crystal & case & functional & remark & result \\
\hline
Si vacancy with 3 N in place of 3 C beside it near the interface of nitrided SiO2 on the polar faces of 4H-SiC & 3.2 Å into the 4H-SiC from interface 1, the Si face, (0001), of 4H-SiC against nitrided SiO2 & TASK & one site in one model; the same calculation in HSE06 missed its lab check & E$_{t}$ − E$_{v}$ (+1/0), 4H-SiC 0.95 eV; E$_{t}$ − E$_{v}$ (0/-1), 4H-SiC 1.13 eV \\
interstitial carbon near the 4H-SiC(0001)/Al$_{2}$O$_{3}$ interface & 1.7 Å into the amorphous Al2O3 from interface 2, the C face, (000-1), of 4H-SiC against Al2O3, bonded to 1 Al + 2 O at charge 0, bonded to 2 Al + 1 O at charge -4 & HISS & one site in one model; a metastable level in HSE06; includes a wider rearrangement of the stack; involves a charge that breaks a bond of the interface's own; the defect moves or rebonds away from this site; not converged with the cell's size; the same calculation in HSE06 missed its lab check & E$_{t}$ − E$_{v}$ (-3/-4), 4H-SiC 2.25 eV \\